We ran r2SCAN+rVV10 on Y2ScTe in Amm2 and found that its PDOS(E_F) of yttrium 4d orbitals per eV per atom of Y is 0.48, its PDOS(E_F) of scandium 3d orbitals per eV per atom of Sc is 0.52, its PDOS(E_F) of tellurium 5s orbitals per eV per atom of Te is 0.004 and its PDOS(E_F) of tellurium 5p orbitals per eV per atom of Te is 0.023. We ran DFT (r2SCAN) on HfAu6Al in C2/m and found that its Bader partial charge averaged over Hf sites is 1.94 e, its Bader partial charge averaged over Au sites is -0.60 e and its Bader partial charge averaged over Al sites is 1.68 e. We ran DFT (r2SCAN) on CsLiFeS2 in Cmme and found that its magnetic moment is 0.00 μB per atom. We ran DFT (r2SCAN) on Sr2In2Sn in C2/m and found that its Bader partial charge averaged over Sr sites is 1.35 e, its Bader partial charge averaged over In sites is -0.80 e and its Bader partial charge averaged over Sn sites is -1.10 e. When NaMn5Se8 in Cm is calculated with hybrid DFT (HSE06), the computed energy gap for one spin direction is 2.14 eV. We ran r2SCAN+U on Bi2CoAlO6 in R3 and found that its Bi 6s PDOS per atom integrated over occupied states is 1.8, its centroid of the occupied Bi 6s PDOS (E_VBM = 0) is -8.34 eV, its Bi 6p PDOS per atom integrated over occupied states is 1.3, its centroid of the occupied Bi 6p PDOS (E_VBM = 0) is -3.87 eV, its Al 3p PDOS per atom integrated over occupied states is 0.6 and its centroid of the occupied Al 3p PDOS (E_VBM = 0) is -4.96 eV. When Ta8Au in I4/mmm is calculated with DFT (r2SCAN), the ħω_p (intraband, unscreened) is 4.62 eV, the lowest principal unscreened plasma frequency is 3.93 eV, the lowest plasmon energy is 21.31 eV, the localized surface plasmon resonance quality factor −ε_1/ε_2 at 633 nm is 0.28, the absorptance averaged over the solar spectrum in the opaque limit is 36 % and the T_lum (film thickness 10 nm) is 22 %. We ran DFT (r2SCAN) on TiPN3 in Amm2 and found that its volume per atom is 12.7 Å³/atom. When Sc6FeGa2 in P-62m is calculated with DFT (r2SCAN), the enthalpy of formation is -0.35 eV per atom. We ran DFT (r2SCAN) on silver potassium nitrate (KAg(NO3)2) in C2/c and found that its enthalpy of formation is -0.66 eV per atom. When RbK2PuO5 in Immm is calculated with r2SCAN+U, the Rb 4p PDOS per atom integrated over occupied states is 5.9, the centroid of the occupied Rb 4p PDOS (E_VBM = 0) is -9.50 eV, the K 3p PDOS per atom integrated over occupied states is 6.0, the centroid of the occupied K 3p PDOS (E_VBM = 0) is -12.13 eV, the Pu 6d PDOS per atom integrated over occupied states is 1.7 and the centroid of the occupied Pu 6d PDOS (E_VBM = 0) is -3.04 eV. When PbZnCoF6 in P-31c is calculated with hybrid DFT (HSE06), the computed smallest valence-to-conduction band separation at the same k-point is 5.00 eV and the computed E_g (with SOC) is 4.66 eV.